Measurements on AlN (P63mc) find a band gap of 6.2 eV (wurtzite, 298 K). When AlN is calculated with GW (G₀W₀@LDA), the calculated energy gap is 6.0 eV.
When tetragonal Co2Pd3Si10 (space group I4/mmm) (ε_biax = +1.6% in the (001) plane, all other strains zero) is calculated with r2SCAN, the electronic DOS in a window of about ±0.4 eV centered on the Fermi energy is 0.254 states/eV per atom, the energy difference ΔE with respect to the unstrained lattice is 7.214 meV per atom and the average in-plane stress (tensile positive) is 4.789 GPa.
We ran PBE on Li2Ga2SiGe3O12 (space group P1) (on the lattice of Li2Al2SiGe3O12) and found that its mean nearest-neighbor separation is 1.764 Å and its ⟨d_NN⟩ (Ga site, 6-fold coordination) is 1.999 Å.
When V2Se5 (space group I4/mmm) is calculated with PET-MAD-S 1.6 (machine-learned potential), the V/N is 34 Å^3/atom.